Computed values

Q: What does r²SCAN give for palmierite-type Sr₃V₂O₈ (biaxially strained by -1.5% in the (101̄0) plane)?
A: The strain perpendicular to the (101̄0) plane is 1.496 %.

Q: What does HSE06 give for rhombohedral YSc₂AlN₄ [R3̄m, #166] (biaxially strained by +0.8% in the (101̄0) plane)?
A: The strain perpendicular to the (101̄0) plane is -0.498 %.